compound & symmetry & method & lowest optical phonon at the zone centre (negative if imaginary) [cm⁻¹] \\
\hline
Ta2Ni & P4/nmm & EAM (force field) & 66.18 \\
SrMgO2 & R-3m & r²SCAN & 154.0 \\